Calculated properties

DFT (LDA) run on Gd-doped polar orthorhombic Hf0.5Zr0.5O2 (Pca2₁) with Gd on 6.25% of cation sites and charge-compensating vacancies on 1.56% of O sites, single-domain (111) epitaxial film at -1% in-plane biaxial strain, single Hf15Zr15Gd2O63 SQS, 1 ∥ long axis, 3 ∥ polarization defined relative to the fluorite phase (remark: not checked against measurements) finished: piezoelectric tensor component e33 = -1.76 C/m², piezoelectric tensor component e31 = -0.78 C/m², piezoelectric tensor component e32 = -1.54 C/m², piezoelectric tensor component e15 = -0.07 C/m², piezoelectric tensor component e24 = 0.76 C/m²
DFT-r2SCAN run on wurtzite AlN with 16.7% Mg and 16.7% Zr on the cation sublattice, (0001) growth plane, +2% biaxial strain, one quasi-random Al32Mg8Zr8N48 simulation cell, free of domain walls (remark: not checked against measurements) finished: piezoelectric tensor component e33 = 2.95 C/m², piezoelectric tensor component e31 = -0.59 C/m², piezoelectric tensor component e15 = -0.15 C/m², thin-film piezoelectric stress constant e31,f (clamped) = -2.43 C/m²
DFT-PBEsol run on wurtzite-structure AlN with 33.3% of its cation sites occupied by Lu, (0001) growth plane, -1% biaxial strain, one quasi-random Al32Lu16N48 simulation cell, free of domain walls (remark: not checked against measurements) finished: piezoelectric tensor component e33 = 1.94 C/m², piezoelectric tensor component e31 = -0.74 C/m², piezoelectric tensor component e15 = -0.39 C/m², thin-film piezoelectric stress constant e31,f (clamped) = -1.83 C/m²
r2SCAN+rVV10 run on polar orthorhombic (Pca21) ZrO2 with Ga on 6.25% of the cation sites and compensating vacancies on 1.56% of the O sites, (001) film at -3% biaxial strain, one quasi-random Zr30Ga2O63 cell, single domain, axis 1 the long one and 3 along the polarization as counted from fluorite (remark: not checked against measurements; functionals disagree widely) finished: piezoelectric tensor component e33 = -0.07 C/m²